With DFT-r2SCAN, we obtain for Rb14Cu30Au15 (space group P4/mmm, tetragonal) (wavelength: 633, thickness: 10) a minimum plasma energy over polarizations of 0.01 eV, a ratio of the second-largest to the largest principal plasma energy of 1, a spectral reflectance at 633 nm of 18 %, a −ε′/ε″ (633 nm) of 0.00, a lightness index L* of 55 and a CIELAB a* of -6. With DFT-r2SCAN, we obtain for Ba3Al7Si16 (space group P-43n, cubic) a cell volume per atom of 22.8 Å3/atom.